Calculated properties

[optB86b-vdW] Zn5InTe [P4/mmm]: electronic density of states near the Fermi level (within about 0.2 eV) = 0.334 states/eV per atom
[rSCAN] Ta₂Si₃C₅ [#156], uniaxial [0001] strain of -2.25%, laterally clamped: electronic density of states near the Fermi level (within about 0.2 eV) = 0.264 states/eV per atom
[DFT (r2SCAN)] barium silver germanide BaAg₂Ge₂ [#139]: electronic density of states near the Fermi level (within about 0.2 eV) = 0.359 states/eV per atom
[hybrid DFT (HSE06)] lanthanum gold indium germanide LaAuInGe₂ [#119]: electronic density of states near the Fermi level (within about 0.2 eV) = 0.254 states/eV per atom